Simulation summary

## ZnO (space group P63mc), interstitial Na at the threading edge (a-type) dislocation, Burgers vector 1/3⟨11-20⟩, line along [0001], glide plane (1-100), core structure: 8 ring, one defect per 10.4 Å of line
HSE06 on r²SCAN geometries results
remark: not checked against measurements
most stable charge state at the dislocation core with the Fermi level at mid-gap: 1 e
most stable charge state in the bulk with the Fermi level at mid-gap: 1 e

## wurtzite AlN (space group P63mc), Zn on Al's site next to a vacancy of N, net spin 0 μB at charge +2 and 1 μB at charge +1
HISS results
remark: such barriers missed their lab check, and real ones can be far lower
E_b (Marcus), electron capture, q = +2: 2.36 eV
hole capture barrier E_b (classical, CCD, initial charge state q = +1): 0.11 eV
Marcus barrier height for hole trapping at the defect with charge +1: 0.08 eV

## amorphous In-Zn mixed oxide with a molar In-to-Zn ratio of 1:1, O atom (bonded to 2 In and 2 Zn at 2.00 to 2.21 Å), defect-free, melt-quenched sample 7
r²SCAN results
remark: such values missed their lab check; a learned potential made the glass
nuclear quadrupole coupling constant C_Q of ¹⁷O: 3.75 MHz
η_Q: 0.34

## C diffusion into the Mo(100) surface, 1.3 C atoms/nm², from the lowest-energy site within 2.15 Å below the surface to the lowest-energy site at a depth of 2.15–4.3 Å
RPBE + harmonic transition-state theory on rescaled rev-vdW-DF2 geometries and vibrations results
remark: the same calculation in rev-vdW-DF2 missed its lab check
log₁₀ rate constant (s⁻¹) at 200 °C: -7.8
log₁₀ rate constant (s⁻¹) at 300 °C: -4.1
log₁₀ rate constant (s⁻¹) at 400 °C: -1.6

## (001)-oriented polar orthorhombic Hf0.5Zr0.5O2 film (space group Pca2_1) between two short-circuited CoAl(110) electrodes, 8 cation planes thick, ordered alloy, CsCl-type CoAl strained to fit the film, abrupt single-domain model, polarization counted from cubic fluorite, polarized from bottom to top, with one O vacancy in the outermost layer at the top interface, one per 79 Å², neutral cell
PBEsol with a finer k-mesh on r²SCAN+rVV10 geometries results
remark: not checked against measurements; the electrode is strained by up to 6.9%; the defect may be spread over several sites
VFE (uncorrected, relative to O2 at 0 K): 3.95 eV

## HfZrO4 (space group Pc), C on O's site next to Y on Zr's site, polar orthorhombic phase, Hf and Zr in alternate (001) planes, charge +2, at a 4-fold site of O, C1 symmetry, atom: the defect's C, with 2 O, 1 Hf and 2 Zr as neighbours
r²SCAN results
single-atom spring constant k_max along the stiffest direction with all other atoms clamped: 33.1 eV/Å²
second-largest eigenvalue of the single-atom Hessian (all other atoms frozen): 29.9 eV/Å²
on-site force constant along the softest direction (all other atoms fixed): 10.8 eV/Å²

## sapphire (alumina), Zn_{Al}-Ge_{Al}, most stable configuration of each charge state
DD-r²SCAN results
remark: the supercell may bias an open shell's anisotropy; not checked against measurements
sensitivity of the defect formation energy to biaxial tensile strain in the (001) plane, charge state +1, electron chemical potential at the VBM: -67 meV/%
dE_f/dε for uniaxial stress ∥ [100] (ε > 0 in tension, q = +1, E_F = E_VBM, min. over orientations): -50 meV/%
strain coefficient of the formation energy (tension positive) for uniaxial loading along [100] with free lateral relaxation, most positive over orientations, charge +1, Fermi level at E_V: -1 meV/%

## amorphous SiO2 with 4.1 OH per nm², reaction O-H* + O-Ga(NMe2)2* → (O)2Ga(NMe2)* + HNMe2 (later ligand exchange; following O-H* + Ga(NMe2)3 → O-Ga(NMe2)2* + HNMe2; the grafted Ga is bonded to one O and one OH of the surface), 1.45 nm² cell
r²SCAN+rVV10 results
remark: not checked against measurements; one patch of a glass that a learned potential made; the starting surface has a lower form
reaction energy to the separated products: 2.29 eV
ΔE (reaction, separated products, best site found): 0.56 eV
reaction energy with the products still adsorbed: -0.15 eV
ΔE_des (gaseous product): 2.44 eV

## clean Si(111)-2×2 with adatoms, band of the antisymmetric Ge-H stretch of GeH3 bonded to Si (4 modes per cell) at the reacting site after the step Ge2H6(g) → GeH3* + GeH3* (at an adatom and the nearest rest atom (bare Si and bare Si)), simulation cell of 1.5 nm²
GGA-PBEsol results
remark: the product may have lower forms
intensity-weighted centroid of the harmonic frequencies: 2079 cm⁻¹

## monoclinic hafnium oxide (space group P21/c), V_{O}-N_{O}, O sites: CN = 3 to Hf, d_avg = 2.08 Å, and CN = 3 to Hf, d_avg = 2.08 Å, M = 1 μB (q = +2), 0 μB (q = +1), metastable at q = +1
HSE results
remark: one charge is never the lowest (negative U); such barriers missed their lab check, and real ones can be far lower
classical electron capture barrier at charge +2 from the configuration coordinate diagram: 1.60 eV
E_b (Marcus), electron capture, q = +2: 1.48 eV

## InGaZnO4 (amorphous), O atom (of those within 4 Å) whose 1s level changes most at an O vacancy holding one H (charge -1; with two electrons trapped on metals)
HSE06 ΔSCF on r²SCAN geometries results
remark: not checked against measurements; a learned potential made the glass; without the cell's charged background, about 0.2 eV higher per unit of positive charge; most sites may ionize in a larger cell; some sites aren't minima in HSE06; some sites include a lasting rearrangement of the glass; most sites are probably less stable than at charge +1
average O 1s chemical shift for oxygen bonded to 2 In, 1 Ga and 1 Zn (7 sites, relative to the mean oxygen binding energy in the defect-free film): 0.18 eV
ΔBE(O 1s) vs. the defect-free film's O mean, avg. of the 4 sites bonded to 2 In + 2 Zn: -0.52 eV
average O 1s chemical shift for oxygen bonded to 1 In, 1 Ga and 1 Zn (7 sites, relative to the mean oxygen binding energy in the defect-free film): -0.40 eV
average O 1s chemical shift for oxygen bonded to 1 In, 1 Ga and 2 Zn (5 sites, relative to the mean oxygen binding energy in the defect-free film): 0.04 eV
ΔBE(O 1s) vs. the defect-free film's O mean, avg. of the 6 sites bonded to 1 In + 3 Zn: -0.87 eV

## amorphous InGaZnO_x (In/Ga/Zn molar ratio 1/4/1), O atom (bonded to 1 In and 2 Ga; 3.87 Å from the defect) at an O vacancy (charge +2; the missing O was bonded to 3 Ga; nearest metals Ga at 2.4 Å, Ga at 2.7 Å, Ga at 2.9 Å, Ga at 3.3 Å and Ga at 3.5 Å)
LAK on r²SCAN geometries results
remark: such values missed their lab check; a learned potential made the glass
nuclear quadrupole coupling constant C_Q of ¹⁷O: 2.84 MHz